Simulation summary

## Pb2Ag5O6 [P-31m], neutral oxygen monovacancy (V(O)), 26-atom cell
GGA-PBE results
electronic DOS in a window of about ±0.4 eV centered on the Fermi energy: 0.176 states/eV per atom

## In4Se3S [P3m1], I substituting for S, 1 in 4
DFT-LDA results
remark: doubtful
total magnetic moment per cell: 0.001 μ_B
largest single-site spin moment (m_max): 0.000 μ_B

## LuNaSSe [I41md], (110) surface, 11.9 Å film
r²SCAN results
conduction band minimum below the vacuum level: 2.6 eV

## scandium oxysulfide [P63/mmc], hafnium on the scandium site (Hf(Sc)), 1 in 12
GGA-PBEsol results
lattice constant a: 3.520 Å
unit-cell parameter c: 12.44 Å
average nearest-neighbor distance at the 4-coordinate dopant site: 2.070 Å
relative change in volume per atom: 0.485 %

## wurtzite InN [P63mc], (10-10) surface, 9.2 Å film
HSEsol results
conduction band minimum below the vacuum level: 4.7 eV
experiment: InN (P63mc): electron affinity = 5.8 eV

## NbMoAl10 [P312], neutral Al vacancy (site 5 of 5), 36-atom cell
r²SCAN results
average outward displacement of the defect's nearest neighbors: -0.007 Å
maximum displacement of a host atom from its unrelaxed position: 0.108 Å

## potassium chloride, (1 1 0)-oriented surface, 13.3 Å film
PET-OMat-S+D3(BJ) (machine-learned potential) results
surface energy σ: 0.4 J/m^2
experiment: KCl (Fm-3m): surface energy = 0.11 J/m² (298 K)

## ordered NiGe0.5Si0.5 [Pmn21], (1 0 0)-oriented surface, 8.4 Å film
GGA-PBEsol results
electronic DOS in a window of about ±0.2 eV centered on the Fermi energy: 0.469 states/eV per atom

## Ca2Ir2S5O [Amm2]
GGA-PBE results
D_calc: 5.910 g/cm3
mean nearest-neighbour distance: 2.350 Å
lattice constant a: 8.239 Å
cell parameter along the b axis: 3.682 Å
unit-cell parameter c: 11.87 Å
average bond length from O to its 2 closest atoms: 2.157 Å

## SiGe2N4 [P21/m], (0 1 0)-oriented surface, 4.5 Å film
PBE0@PBE results
ionization potential (IP): 7.2 eV

## Li2AlInSe4 [I-4]
GGA-PBE results
atomic volume: 25 Å³ per atom

## Cs2MgZnF6 [Fm-3m]
DFT-LDA results
remark: doubtful
hole eff. mass (directional harmonic avg.): 2.359 m0